Calculated properties

| formula | symmetry | functional | result |
|---|---|---|---|
| Sc2CoCu | P4/mmm | r2SCAN meta-GGA | shortest Sc–Co bond length 2.72 Å; shortest Sc–Cu bond length 2.81 Å |
| V6CrFe | C2/m | r2SCAN meta-GGA | shortest V–Cr bond length 2.53 Å; shortest V–Fe bond length 2.53 Å; shortest V–V distance 2.53 Å |
| Ba3Cd2As4 | C2/m | r2SCAN+rVV10 | shortest As–As distance 2.48 Å; shortest Cd–As bond length 2.74 Å; shortest Ba–As bond length 3.28 Å |
| ZnAg₄Mg₂Sr | R3̄m | r2SCAN meta-GGA | shortest Ag–Zn bond length 2.58 Å; shortest Mg–Ag bond length 2.76 Å; shortest Sr–Ag bond length 3.36 Å |
| KRb₃Br₄ | Pm3̄m | r2SCAN+rVV10 | shortest K–Br bond length 3.39 Å; shortest Rb–Br bond length 3.39 Å |
| Sr2NiPaO6 | C2/m | r2SCAN+U | shortest Ni–O bond length 1.90 Å; shortest Pa–O bond length 2.10 Å; shortest Sr–O bond length 2.53 Å |
| Cs2V2O(PO4)2 | P-1 | r2SCAN+U | shortest P–O bond length 1.49 Å; shortest V–O bond length 1.81 Å; shortest Cs–O bond length 2.97 Å |
| Mg₃Eu₄H₁₄ | P6̄2m | r2SCAN meta-GGA | shortest Mg–H bond length 1.87 Å; shortest Eu–H bond length 2.37 Å |
| Sn₂Au₉Ag | P1̄ | r2SCAN meta-GGA | shortest Ag–Au bond length 2.73 Å; shortest Au–Sn bond length 2.74 Å; shortest Au–Au distance 2.78 Å |
| C₅H₁₁NO₂ | Pnma | r2SCAN+rVV10 | shortest C–H bond length 1.09 Å; shortest C–O bond length 1.25 Å; shortest C–N bond length 1.50 Å |
| In₂Mg₄Ba₃ | C2/m | r2SCAN meta-GGA | shortest Mg–In bond length 3.07 Å; shortest Ba–Mg bond length 3.56 Å |
| ZnNi₅Sc₄ | P4/mmm | r2SCAN meta-GGA | shortest Ni–Ni distance 2.52 Å; shortest Ni–Zn bond length 2.54 Å; shortest Sc–Ni bond length 2.70 Å |
| In₄CdI₆ | P4/mnc | r2SCAN+rVV10 | shortest Cd–I bond length 2.88 Å; shortest In–I bond length 3.40 Å |
| NdPrLa₂O₄Se₃ | Amm2 | r2SCAN meta-GGA | shortest Pr–O bond length 2.34 Å; shortest Nd–O bond length 2.37 Å; shortest La–O bond length 2.39 Å; shortest Se–Se distance 2.48 Å |
| Bi2ClF5 | Immm | r2SCAN meta-GGA | shortest Bi–F bond length 2.19 Å; shortest Bi–Cl bond length 3.06 Å |
| BiYBa₂O₆ | C2/m | r2SCAN meta-GGA | shortest Bi–O bond length 2.10 Å; shortest Y–O bond length 2.23 Å; shortest Ba–O bond length 2.75 Å |